Simulation summary

- Ga dangling bond (backed by three N) with added H near the interface of SiO2 on the polar faces of Al0.25Ga0.75N, 0.5 Å into the Al0.25Ga0.75N from interface 1, the metal face, (0001), of Al0.25Ga0.75N against SiO2: r²SCAN (remark: one site in one model; a lower structure may be missing; not checked against measurements) binding energy (positive if bound) relative to interstitial H 4.8 Å into the Al0.25Ga0.75N (Fermi level at mid-gap of Al0.25Ga0.75N) 1.00 eV, binding energy (positive if bound) relative to interstitial H 4.8 Å into the Al0.25Ga0.75N (Fermi level at the CBM of Al0.25Ga0.75N) 2.34 eV